## GaAlAsSb (P-4m2), neutral As_Ga, calculated in a cell of 32 atoms
BEEF-vdW results
calculated gap between filled and empty levels: 0.000 eV

## CdHg4Se3Te2 (Cm), neutral V_Hg (site 1 of 4), calculated in a cell of 30 atoms
r2SCAN+D3(BJ) results
calculated gap between filled and empty levels: 0.000 eV

## Li4Mg2SiGe (Cmm2)
LDA results
calculated gap between filled and empty levels: 0.070 eV

## Ge2Sb4SeTe7 (Pm), neutral Sb_Ge (site 1 of 2), calculated in a cell of 28 atoms
rVV10 results
calculated gap between filled and empty levels: 0.000 eV

## C3N (Cmmm), Si_C (site 2 of 2), substitution level 1/24
HSE06+D3(BJ) results
remark: doubtful: the cell isn't fully relaxed
calculated gap between filled and empty levels: 0.185 eV

## Hg4SSe2Te (I-42m), neutral H_i, calculated in a cell of 32 atoms
rev-vdW-DF2 results
calculated gap between filled and empty levels: 0.000 eV

## BaNiO3 (barium nickelate) (P6_3mc), Rh_Ni, substitution level 1/6
HSE06 results
calculated gap between filled and empty levels: 1.931 eV
net spin moment of the cell: 1 μB
largest spin moment on one atom: 0.647 μB

## CuMoO4 (Cmcm)
HSE06 results
calculated gap between filled and empty levels: 3.504 eV
largest spin moment on one atom: 0.786 μB

## Cd5Zn3Se2Te6 (R3m)
LDA results
calculated gap between filled and empty levels: 0.065 eV

## FeBi2F8 (C2/m), neutral Bi_i, calculated in a cell of 33 atoms
HISS results
calculated gap between filled and empty levels: 1.372 eV
net spin moment of the cell: 13 μB
largest spin moment on one atom: 3.635 μB

## monoclinic zinc tungstate, Ge_W, substitution level 1/4
HSE06 results
calculated gap between filled and empty levels: 2.151 eV
net spin moment of the cell: 2 μB
largest spin moment on one atom: 0.735 μB

## PbSnS2 (R-3m), neutral Pb-on-S antisite (next to 6 Pb), 32-atom cell
B3LYP results
remark: doubtful: the moment doesn't fit the electron count, so bands are partly filled on this k-mesh
calculated gap between filled and empty levels: 0.000 eV
net spin moment of the cell: 1 μB
largest spin moment on one atom: 0.208 μB

## RaCuB2O5 (C2), Fe_Cu, substitution level 1/6
HSE06 results
calculated gap between filled and empty levels: 1.915 eV
net spin moment of the cell: 9 μB
largest spin moment on one atom: 3.484 μB

## CuCNS (P63mc), Ca substituting for Cu, 1 in 8
DD-RSH-CAM results
calculated gap between filled and empty levels: 0.000 eV

## TlSnCl3 (R3c), neutral Sn-on-Tl antisite, 30-atom cell
revM06 results
calculated gap between filled and empty levels: 2.481 eV
net spin moment of the cell: 1 μB
largest spin moment on one atom: 0.352 μB

## tetradymite-type Bi2Te2Se (R-3m), Hf_Bi, substitution level 1/14
HSE06+D3(BJ) results
calculated gap between filled and empty levels: 0.000 eV

## Cd4Hg2SeTe5 (P3m1), As_Te (site 5 of 5), substitution level 1/15
HSE06 results
calculated gap between filled and empty levels: 0.000 eV

## Cd2Zn4S3Te3 (P3m1), neutral S vacancy (next to 1 Cd and 3 Zn), 48-atom cell
r2SCAN results
calculated gap between filled and empty levels: 0.076 eV

## BaSiSe3 (C2/m), As_Se (3-fold site), dopant: As, 8.33%
r2SCAN0 results
calculated gap between filled and empty levels: 2.325 eV
net spin moment of the cell: 1 μB
largest spin moment on one atom: 0.348 μB

## MgPbSn2Te4 (P2/m), neutral Pb_Te (next to 1 Mg, 2 Pb and 3 Sn), calculated in a cell of 32 atoms
r2SCAN+rVV10 results
calculated gap between filled and empty levels: 0.000 eV

## SrAs (P-6m2)
optB88-vdW results
calculated gap between filled and empty levels: 0.000 eV

## ZrSnS2Se2 (Cm)
LDA results
calculated gap between filled and empty levels: 0.000 eV

## Ga3PAsSb (Pm), Cd_Ga (site 6 of 6), substitution level 1/12
SOGGA results
calculated gap between filled and empty levels: 0.000 eV

## GaAl2PSb2 (P3m1), Zn substituting for Al (next to 4 Sb), 1 in 18
r2SCAN+SOC results
calculated gap between filled and empty levels: 0.000 eV

## CsRb4I5 (Immm), Te_I (site 1 of 3), substitution level 1/15
DSH results
calculated gap between filled and empty levels: 3.264 eV
net spin moment of the cell: 1 μB
largest spin moment on one atom: 0.822 μB

## VMoF6 (R-3), neutral Mo_V, calculated in a cell of 32 atoms
HSE06 results
calculated gap between filled and empty levels: 1.997 eV
largest spin moment on one atom: 2.010 μB

## In2Al2NP3 (Pmm2), C substituting for P (site 1 of 2), 1 in 12
AM05 results
calculated gap between filled and empty levels: 0.000 eV

## In4NAs3 (P21), Pb substituting for In (site 2 of 4), 1 in 16
r2SCAN results
calculated gap between filled and empty levels: 0.000 eV

## Hg2Zn2SeTe3 (P-4m2), Cl_Te (next to 2 Hg and 2 Zn), substitution level 1/12
LDA results
calculated gap between filled and empty levels: 0.000 eV

## CaZnSbH (R3m), Sn_Sb, dopant: Sn, 25%
HSE06 results
calculated gap between filled and empty levels: 0.000 eV

## Si7GeSn6 (Imm2)
HSE03 results
calculated gap between filled and empty levels: 0.198 eV

## Sr4N2HBr (R-3m), C_N, substitution level 1/8
DD-r2SCANH results
calculated gap between filled and empty levels: 2.006 eV
net spin moment of the cell: 1 μB
largest spin moment on one atom: 0.654 μB